rock-salt magnesium sulfide (Fm-3m)
functional: GW (G₀W₀@PBEsol)
theoretical smallest direct gap: 5.166 eV

ordered ZnIn0.5Al1.5O4 (Cm), +2% uniaxial strain along [100]
functional: DFT (PBE)
electron band mass: 0.28 m₀